Simulation summary

We ran PET-OMat-S (machine-learned potential) on HfTaNb2N4 (space group P4mm) and found that its formation energy is -1.2 eV per atom.

When NaN3 (space group R-3m) is calculated with r2SCAN (remark: doubtful: it includes the strain energy of another functional's geometry), the formation energy is -0.1 eV per atom. When it is measured, the formation enthalpy is 21.71 kJ/mol (298 K).